Computed values

crystal  space group  case  functional  result
D022 tantalum trialuminide (100)  -  15.3 Å film  LDA  N(E) within ~0.2 eV of EF 0.334 states/eV per atom
Ni3In2Sb2 (001)  No. 12  15.4 Å film  PBE  N(E) within ~0.2 eV of EF 0.575 states/eV per atom
3R-niobium disulfide  -  -  rVV10  N(E) within ~0.2 eV of EF 0.995 states/eV per atom; average band velocity magnitude at EF 2.066 10⁵ m/s
cubic zirconium carbide (001)  -  11.7 Å film  PBE  N(E) within ~0.2 eV of EF 0.171 states/eV per atom